compound	space group	functional	calculated Eg [eV]	experiment
Ag3Sn	Pm-3m	optB88-vdW	0.0	Ag3Sn (Pmmn): band gap 0 eV (a metal, no gap)
K3NbO8	I-42m	vdW-DF-cx	2.7	-